r2SCAN+rVV10 gives wurtzite GaN containing 16.7 at.% gadolinium relative to total cations (film orientation (0001), biaxial strain -1%, one Ga40Gd8N48 SQS, switching path: uniform, via layered hexagonal) (remark: 4f levels left out) a transition-state cell volume normalised by the number of cation sites of 24.67 Å³, a ratio of lattice constants c/a at the transition state of 1.649 and a calculated VBM–CBM gap (at the transition state) of 2.04 eV.
HSE06 gives a substitutional La impurity at the Ga site (LaGa) in ordered Ga0.125Al0.875N [#8] (chemically ordered alloy) a 300 K emission peak width (FWHM) for capture of a CBM electron by the +1 charge state of 0.58 eV.
r2SCAN predicts that hexagonal ZnO (P63mc) with Sb substituting for 2.78% of the Zn atoms (1.2×10²¹ cm⁻³) (periodically repeated neutral impurity with 3m point symmetry, at the pure host's r2SCAN lattice constants, SOC not included) (remark: not checked against measurements; another form is close in energy, and other methods may prefer it) has a calculated mean energy of the in-gap impurity band above the valence band maximum of 0.31 eV, a calculated low-energy edge of the impurity band in the forbidden gap, measured from the VB top of 0.09 eV, a calculated upper edge of the in-gap impurity band relative to the VBM of 0.38 eV, an occupancy of the in-gap impurity band of 100 %, a Sb-projected weight of the in-gap impurity band of 19 % and a projection of the in-gap impurity band onto the atoms adjacent to Sb of 49 %.
ωB97M-V/C-PCM//B3LYP-D4 gives the aqueous cleavage of the Si-N bond of Si(NH2)3-NHCH3 (a cluster model of SiCN) by H3PO4 (3 further explicit waters, etchant at 1 mol/L, associative path) (remark: this method missed its lab check; the change with temperature is unreliable; probably overstates the barrier, as another protonated group would leave first; ωB97M-V's Si-N barriers are far below those from measured etch rates) a log₁₀(k_TST/s⁻¹) per bond (80 °C, [etchant] = 1 M) of 5.0 and a log₁₀(k_TST/s⁻¹) per bond (160 °C, [etchant] = 1 M) of 6.5.
r2SCAN predicts that Re at the Σ7 symmetric tilt grain boundary of bcc Mo with boundary plane (321) and tilt axis [-111] (solute on the Mo site 2.9 Å away from the interface plane, boundary area of 0.93 nm² per solute atom) (remark: this method missed its lab check) has a segregation energy relative to a substitutional site in bulk Mo (negative = favorable segregation) of -0.07 eV.
r2SCAN molecular dynamics predicts that the recoil ejection of SiF from the surface of Si(100)-(2×1) surface with all dimers doubly occupied by F (one per dimer atom) (kick 25° from the outward normal at a random open azimuth to the group SiF as a whole, which has 3 Si-Si bonds to the surface and whose Si lies 1.51 Å below the highest atom, 1.18 nm² cell at 0 K, one trajectory after a recoil of 8.762 eV) has a potential energy change at 10.4 fs of 1.21 eV, a potential energy change at 20.09 fs of 2.99 eV, a potential energy change at 33.67 fs of 4.58 eV, a potential energy change at 52.88 fs of 5.33 eV, a potential energy change at 70.94 fs of 5.90 eV and a potential energy change at 95.08 fs of 6.42 eV.
r2SCAN gives a free-standing 0.75 nm thick (101) film of CuAl2 [I4/mcm] (12 atomic layers, both faces Al-terminated and cut 0.34 Å above the next Cu layer, with 4.3 H atoms/nm² adsorbed in an ordered layer on the top face, 300 K, current along [010]) (remark: not checked against measurements) a Sharvin conductance per unit width of 4.66 G₀/nm, a Sharvin conductance per unit cross section G_Sh/A of 0.482 ×10¹⁵ S/m², a bulk-normalized ballistic conductance per area of 0.519, a relative conductivity σ/σ_bulk (constant-τ approximation, same τ for both) of 0.303 and a ballistic conductance normalised by that of the bare film for the same transport direction of 0.717.
r2SCAN-D4//ωB97X-D3(BJ) predicts that gaseous Mo(PMe3)2⁻ (sextet, anion of: bis(trimethylphosphine)molybdenum) (remark: the doublet is spin-contaminated, so the true gap may differ much; a ground state's spin is unsure; more diffuse functions might bind the anion more; the ion is at best metastable) has a ΔE_elec (doublet − sextet) of 0.34 eV.
HSE06 predicts that a substitutional Re impurity at the Ga site (ReGa) in IGZO (InGaZnO4) [#10] (Ga and Zn ordered in rows, charge +3, spin 1/2, about Cs symmetry, nucleus: Ga with 4 O at 1.84 to 1.93 Å, 3.29 Å from the atom with the most spin) (remark: the isotropic part lacks core polarization) has a ⁶⁹Ga isotropic hyperfine coupling of 63.6 MHz and a dipolar hyperfine coupling T(⁶⁹Ga) (A∥ = A_iso + 2T) of 3.47 MHz.
CCSD(T)//ωB97X-D3(BJ) predicts that the gas-phase ion-pair formation e⁻ + ReO(NMe2) → ReO⁻ + NMe2⁺ + e⁻ (remark: not checked against measurements; some of this molecule's thresholds have a large triples correction; a ground state's spin is unsure; the ion is taken intact, though it has a lower isomer) has a 0 K thermochemical limit for the reaction of 11.30 eV.
rev-vdW-DF2 predicts that Ir(111) with adsorbed CCCCC (remark: this method missed its lab check) has an E_f (vs. CH4(g), H2(g)) of 8.87 eV.
PBEsol gives TiO2:Y,W (α-PbO2 type, 2 Y_Ti + 1 W_Ti per 8 f.u.) (lowest-energy configuration found, zero stress) (remark: the same calculation in r2SCAN+rVV10 missed its lab check; the α-PbO2-type cell is partly reconstructed; these methods wrongly put other TiO2 phases below rutile; the α-PbO2-type cell's phonons weren't tested) an E_rel (rutile reference) of -202.3 meV per formula unit.